Within LDA, NiRu2 [Cmcm, no. 63] is found to have an electronic density of states near the Fermi level (within about 0.2 eV) of 1.109 states/eV per atom. PdPtSe2O6 [P-1] (-3% uniaxial strain along [001], other dimensions held) was studied in rev-vdW-DF2, where its hole effective mass (harmonic mean over directions) equals 1.823 mₑ, its elastic strain energy equals 3.890 meV atom⁻¹ and its applied uniaxial stress (σ > 0 for tension) equals -2.434 GPa. La2Ga2ZnCd [P-3m1] was studied in HSE06 (remark: doubtful: it includes the strain energy of another functional's geometry), where its E_form equals -0.58 eV atom⁻¹. AgLiO4W [I-4, no. 82] was studied in MACE-MPA-0 (machine-learned potential), where its bulk modulus B equals 34 GPa. Within mBEEF, GeNi3PdRu2Si2 [Ama2, no. 40] (at 6 GPa) is found to have a theoretical band gap of 0.00 eV. Within PET-OMat-S (machine-learned potential), GeIr8 [I4/mmm, no. 139] (biaxial ε_∥ = +2%, (110) plane) is found to have an elastic strain energy of 9.113 meV atom⁻¹ and an avg. in-plane stress (+ = tension) of 5.001 GPa. CoGaNbRu [F-43m, no. 216] was studied in LAK, where its electronic density of states near the Fermi level (within about 0.2 eV) equals 0.398 states/eV per atom, its average Fermi velocity equals 3.538 10⁵ m/s, its spin polarization near the Fermi level equals 90.77 % and its maximum site-projected spin moment equals 1.437 Bohr magnetons. Within r²SCAN, Ag2Al3Cu [P4/mmm, no. 123] (constrained to the Rh2CuAl3 lattice) is found to have a mean nearest-neighbour distance of 2.550 Å and an average Ag-site bond length (8 nearest neighbors) of 2.625 Å. Within r²SCAN, Al4In2PSb5 [Cm, no. 8] (biaxial ε_∥ = -1.2%, (001) plane) is found to have an elastic strain energy of 3.288 meV atom⁻¹ and an avg. in-plane stress (+ = tension) of -1.497 GPa. Within r2SCAN+D3(BJ), copper indium telluride [Pm, no. 6] is found to have an E_form of -0.19 eV atom⁻¹. As measured, CuInTe2 (I-42d) has a formation enthalpy of -0.2775 eV/atom. Within LDA, C3SiTaTi5 [P3m1, no. 156] is found to have a cell volume per atom of 12.8 Å^3/atom. ZrW2VC4 [C2/m] was studied in vdW-DF2 (remark: doubtful: the cells may differ in a second way, such as a distortion that only some of them made, so their differences needn't come from the stated change), where its E_form equals -0.26 eV atom⁻¹. Within HSE06, Nb10PdPt [C2/m, no. 12] is found to have a theoretical band gap of 0.00 eV. Within HSE06, Pb3S6SnZn2 [P3m1, no. 156] is found to have a theoretical band gap of 0.00 eV. Within LDA, GeNiRhSi3 [P2/m, no. 10] (remark: doubtful: it includes the strain energy of another functional's geometry) is found to have an E_form of -0.40 eV atom⁻¹. Within MS1, Sr2Au6Sn [Fm-3m] is found to have a theoretical band gap of 0.00 eV.